Simulation summary

Ca4InSnGe4 (P4/m)
functional: PBEsol
near-Fermi-level density of states (DOS, window half-width ≈ 0.4 eV): 0.413 states/eV per atom

CrPtPd6 (P4/mmm), neutral vacancy on the Pd sublattice (site 1 of 2), 32-site supercell
functional: HSE06
near-Fermi-level density of states (DOS, window half-width ≈ 0.4 eV): 0.675 states/eV per atom
spin polarization near the Fermi level: 51.92 %
largest on-site spin moment: 3.729 Bohr magnetons

L12 TiAl3 (Pm-3m), Sn on the Al site, 1 out of 24
functional: MS-PBEl
near-Fermi-level density of states (DOS, window half-width ≈ 0.4 eV): 0.545 states/eV per atom

TiAl3N4 (I4/mmm), neutral vacancy on the N sublattice (next to 5 Al and 1 Ti), 40-site supercell
functional: HISS
near-Fermi-level density of states (DOS, window half-width ≈ 0.4 eV): 0.171 states/eV per atom

Rb2LiInF6 (Fm-3m), Ca on the Rb site, 1 out of 8
functional: PBEsol
cell spin magnetic moment: 1 Bohr magnetons
largest on-site spin moment: 0.207 Bohr magnetons

Hf3Rh2In3 (P-62m), Fe substituting for Rh, 1 in 6
functional: HSE06
remark: doubtful
substitution energy: 2.8 eV

Mg4In2N (I41/amd), (1 1 0) face, film 4.6 angstroms in thickness
functional: r2SCAN
surface energy: 1.0 J/m²

NiGeP3 (Cc)
functional: HSEsol
near-Fermi-level density of states (DOS, window half-width ≈ 0.4 eV): 0.254 states/eV per atom

Sc3SiSe2 (Immm), (0 0 1) face, film 11.5 angstroms in thickness
functional: HSE06
near-Fermi-level density of states (DOS, window half-width ≈ 0.2 eV): 0.338 states/eV per atom

CaAg2SnS4 (I-42m), (100) surface, 9.2 Å film
functional: HSE06
average nearest-neighbour interatomic distance: 2.432 Å
separation of the film's two opposite outermost atomic planes: 8.960 Å
smallest interatomic separation: 2.365 Å

In2Al6P5As3 (P3m1), neutral vacancy on the P sublattice (site 1 of 5), 48-site supercell
functional: r2SCAN+rVV10
calculated electronic gap between occupied and empty levels: 0.000 eV

Hf2TiVN4 (R-3m)
functional: PBEsol
remark: without LO-TO splitting
highest Γ-point phonon frequency: 578 cm⁻¹